The (100) surface of Hf5CN4 (C2/m) (18.5 Å film) was studied in HSEsol, where its electronic density of states near the Fermi level (within about 0.2 eV) equals 0.219 states/eV per atom. Ti3W(001) surface (Cmcm) (8.8 Å film) was studied in r²SCAN+SOC, where its electronic density of states near the Fermi level (within about 0.2 eV) equals 1.286 states/eV per atom. Within rVV10, V2WRh(110) surface (P4/mmm) (8.6 Å film) is found to have an electronic density of states near the Fermi level (within about 0.2 eV) of 1.033 states/eV per atom. Within LDA, the (001) surface of MgIrO4 (P21/c) (10.0 Å film) is found to have an electronic density of states near the Fermi level (within about 0.2 eV) of 0.722 states/eV per atom. Within rev-vdW-DF2, a two-dimensional crystal of SnTe2 (R-3m) (2 layers) is found to have an electronic density of states near the Fermi level (within about 0.2 eV) of 0.607 states/eV per atom. Pt3Cu2 (R-3m) was studied in LDA, where its electronic density of states near the Fermi level (within about 0.2 eV) equals 0.835 states/eV per atom. Within HSE06, Co4CuGa5(110) surface (P4/mmm) (8.0 Å film) is found to have an electronic density of states near the Fermi level (within about 0.2 eV) of 0.233 states/eV per atom and a maximum local spin moment of 1.841 Bohr magnetons. A two-dimensional crystal of Zr3S3Se2Te (Cm) (1 layer) was studied in rev-vdW-DF2, where its electronic density of states near the Fermi level (within about 0.2 eV) equals 0.205 states/eV per atom.